Computed values

According to HSE06, wurtzite GaN with Fe on 4.17% of the cation sites (stress-free, one quasi-random Ga46Fe2N48 cell) (remark: not checked against measurements) has a κ$_⊥$ (static, perpendicular to c, fixed strain) of 9.44 and a static dielectric constant parallel to c at constant strain, ε$_∥$^S of 10.48.